DFT results

| Crystal | Space group | Case | Functional | Remark | Result |
|---|---|---|---|---|---|
| MoSe$_{3}$TeW | P3m1 | (0001) plane strained biaxially by -3.6%, remaining dimensions unchanged | PET-OMAD-S+D3(BJ) (machine-learned potential) | - | elastic strain energy 40.81 meV per atom; average in-plane normal stress (+ tensile, − compressive) -9.861 GPa |
| NaCl-type lutetium bismuthide | - | +1.6% [111] uniaxial strain | WC | without LO-TO splitting | highest phonon wavenumber at q = 0 (without LO–TO splitting) 121 cm⁻¹ |